Q: What does r2SCAN+rVV10 give for the reaction O-H* + MgCp2 → O-Mg(C5H5)* + CpH (first ligand exchange) on hydroxylated m-ZrO₂(1̄11) with 4.5 bridging OH per nm² (simulation box cross-sectional area: 1.33 nm2)?
A: The Hirshfeld charge of the reacting Mg atom (at the transition state) is 0.42 e.